{"compound": "D022 VAl3", "space_group": "#139", "system": "at 6 GPa", "method": "DFT-LDA", "mean atomic volume [Å³/atom]": 13.5}
{"compound": "chalcopyrite Ga0.5Al0.5As", "space_group": "#122", "method": "GFN1-xTB (tight binding)", "mean atomic volume [Å³/atom]": 22.8}
{"compound": "ordered InP0.5As0.5", "space_group": "#166", "method": "DFT (r2SCAN)", "mean atomic volume [Å³/atom]": 21.8}
{"compound": "YTe", "space_group": "#187", "method": "DFT (PBE)", "remark": "without LO-TO splitting", "highest optical phonon frequency at Γ [1/cm]": 171}